Simulation summary

| Crystal | System | Functional | Remark | Gibbs free energy of the product complex relative to the separated reactants at 25 °C [kJ/mol] |
|---|---|---|---|---|
| F⁻-induced Si–Si bond scission in the silicon model cluster SiH(SiH₃)₂–SiH₃ in water | extra explicit waters: 2, etchant: 1 M, mechanism: associative | r2SCAN-D4/SMD//B3LYP-D4 | this method missed its lab check | -14.8 |
| aqueous cleavage of the Ga-O bond of Ga(OH)2(H2O)-OSn(OH)3 (a cluster model of an oxide of In, Ga, Zn or Sn, such as IGZO or ITO) by oxalic acid | 3 additional explicit waters, etchant concentration 1 mol/L, via initial coordination of the entering group to the metal | ωB97M-V/C-PCM//B3LYP-D4 | this method missed its lab check; includes the metal's uptake of water; the metal may hold too few waters; forms with a further bridge, which can be much lower, were left out | -124.1 |
| HO₂⁻-mediated cleavage of the Si-N bond of the silicon nitride cluster model Si(NHSiH₃)₂(OH)-NHSiH₃ in water, the O-O bond of HO₂⁻ staying intact | extra explicit waters: 3, etchant: 1 M, mechanism: associative | PBE0-D3(BJ)/SMD//B3LYP-D4 | this method missed its lab check | -12.3 |
| Si-N cleavage by F⁻(aq) + NH₄⁺(aq) in Si(NHSiH₃)(OH)₂-NHSiH₃ (SiN cluster model) | associative reaction path, 1 M etchant as a preformed complex, 3 added explicit waters | ωB97M-V/C-PCM//B3LYP-D4 | this method missed its lab check | -5.4 |
| the aqueous cleavage of the Si-Si bond of SiH2(SiH3)-SiH3 (a cluster model of silicon) by F⁻ | 6 further explicit waters, etchant at 1 mol/L, associative path | ωB97M-V/SMD//B3LYP-D4 | this method missed its lab check | -39.9 |
| the aqueous cleavage of the Hf-O bond of Hf(OH)3-OAl(OH)2(H2O) (a cluster model of doped or mixed HfO2) by H2O2 (keeping its O-O bond) | 3 further explicit waters, etchant at 1 mol/L, a path on which the metal first binds the new group | ωB97M-V/C-PCM//B3LYP-D4 | this method missed its lab check; includes the metal's uptake of water; the metal may hold too few waters; forms with a further bridge, which can be much lower, were left out | -90.8 |
| cleavage of the ring Si-Si bond SiH₂-SiH₂ of SiH₂(SiH₂)₅ by aqueous F⁻ (amorphous silicon cluster model) | extra explicit waters: 3, etchant: 1 M, mechanism: associative | r2SCAN-D4/SMD//B3LYP-D4 | this method missed its lab check | -13.9 |
| the aqueous cleavage of the Ti-O bond of Ti(OH)3-OTi(OH)3 (a cluster model of TiO2) by HF2⁻ | no further explicit waters, etchant at 1 mol/L, a path on which the metal first binds the new group | ωB97M-V/C-PCM//B3LYP-D4 | this method missed its lab check; includes the metal's uptake of water; the metal may hold too few waters; with so few waters the separated reactants lie too high, so the etchant seems too reactive; forms with a further bridge, which can be much lower, were left out | -34.8 |
| aqueous-phase Si–H bond breaking induced by OH⁻ in the SiH(GeH₃)(OH)–H cluster representing SiGe | extra explicit waters: 3, etchant: 1 M, mechanism: associative | ωB97M-V/SMD//B3LYP-D4 | this method missed its lab check | -87.6 |
| aqueous Si-N scission of Si(NH₂)₂(OH)-N(SiH₃)₂ (SiN cluster model) by 2 HF | associative reaction path, 1 M etchant as a preformed complex, 3 added explicit waters | r2SCAN-D4/SMD//B3LYP-D4 | this method missed its lab check | -137.8 |
| [Al(OH)₃-OSi(OH)₃]⁻ + OH⁻ reaction (Al–O bond cleavage, aqueous, cluster model of Al silicate) | hydrolysis reaction, 3 additional explicit waters, etchant concentration 1 mol/L | r2SCAN-D4/SMD//B3LYP-D4 | this method missed its lab check; continuum solvation is poor at so high a charge; includes the metal's uptake of water; the metal may hold too few waters; forms with a further bridge, which can be much lower, were left out | 2.8 |
| the aqueous cleavage of the Si-O bond of SiF3-OSiH3 (a cluster model of SiO2) by HF | 2 further explicit waters, etchant at 1 mol/L, associative path | DLPNO-CCSD(T)/CBS//B3LYP-D4 plus ωB97M-V/SMD solvation | this method missed its lab check | 20.9 |